BaCaSc8Ga10 (I4/mmm, tetragonal) | r2SCAN | crystal density: 5.004 g/cc | mean nearest-neighbour distance: 2.919 Å | lattice parameter a: 4.888 Å | c-axis lattice parameter: 34.29 Å | avg. distance from Ca to its 14 NNs: 3.406 Å | avg. distance from Ba to its 14 NNs: 3.427 Å